{"compound": "PdV2O6", "space_group": "P-1", "system": "temperature: 300", "method": "r2SCAN+U", "κL along c at 300 K (r2SCAN+U, phonon BTE) [W/(m K)]": 5.40}
{"compound": "Ge2Te3", "space_group": "C2/m, no. 12", "system": "temperature: 300", "method": "r2SCAN+U+rVV10", "κL along c at 300 K (r2SCAN+U, phonon BTE) [W/(m K)]": 0.34, "κL enhancement in the isotopically pure crystal at 300 K (r2SCAN+U+vdW) [%]": 1.5}
{"compound": "Mg2Ni3O8", "space_group": "R-3m, no. 166", "system": "temperature: 300", "method": "r2SCAN+U", "κL along c at 300 K (r2SCAN+U, phonon BTE) [W/(m K)]": 12.21}